Computed values

HSE predicts that MgZn₄Zr₅ (space group P4/mmm, no. 123) has a calculated band gap of 0.00 eV. HISS gives the (100) Br₂Cl₄Rb₂Ti surface (space group I4/mmm, no. 139) (10.7 Å thick film) a calculated band gap of 3.72 eV. HSE12s predicts that the (100) surface of Ag2GeS2Se (space group Cmc21) (17.7 Å film) has a calculated band gap of 1.93 eV. LMBJ gives Cd₂Hg₃S₅TeZn (space group P1, no. 1) a calculated band gap of 1.46 eV. HSE06+D3 predicts that a sheet of Sb4STe5 (space group C2/m) (1 layer) has a calculated band gap of 0.88 eV. r²SCAN predicts that the (010) Al₂NP surface (space group Cm, no. 8) (5.2 Å thick film) has a calculated band gap of 2.09 eV. HSE gives Ti3Zn2O (space group P4132) a calculated band gap of 0.00 eV. HISS gives a (10-11) film of SiO2 (about 14 Å thick, with Se for the outermost O) a calculated band gap of 3.01 eV. evGW0@r²SCAN predicts that Be₂STe₃Zn₂ (space group Cm, no. 8) has a calculated band gap of 2.23 eV. HSE gives the (001) NiSe₄Y₅ surface (space group I4/m, no. 87) (11.4 Å thick film) a calculated band gap of 0.00 eV. HSE predicts that AgGaHgS₂Se₂Zn (space group Cm, no. 8) has a calculated band gap of 1.08 eV. r²SCAN predicts that a (110) film of Ta3Pt4 (about 7 Å thick, with Ti for the outermost Ta) has a calculated band gap of 0.00 eV.